DFT results

formula & symmetry & system & functional & nearest C–Cu separation [Å] \\
\hline
Cu & Fm3̄m, no. 225 & substitutional-interstitial V-C pair (V on the Cu site), 108-site cell, d_pair = 1.83 Å, 4 host neighbors in common, CN(C–Cu) = 5 & r²SCAN & 1.93 \\